Calculated properties

We ran PBE+D3(BJ) on BiInSc2Te6 (space group Pm, no. 6) (remark: doubtful) and found that its Hill shear modulus is 16.92 GPa, its Young's modulus (Voigt–Reuss–Hill average) is 43.77 GPa and its polycrystalline Poisson's ratio ν (Hill average) is 0.293.
We ran PET-OMAD-S (machine-learned potential) on Pt2GeSi (space group Pmc21) and found that its Hill shear modulus is 54.78 GPa and its Young's modulus (Voigt–Reuss–Hill average) is 148.6 GPa.